Computed values

compound & theory & remark & computed Tauc-plot optical bandgap [eV] & index of refraction at 633 nm \\
\hline
non-crystalline 22.7Al₂O₃·43.8HfO₂·21.1La₂O₃·12.5Y₂O₃ & r²SCAN with HSE06's shift & a learned potential made the glass & 5.691 & 1.957 \\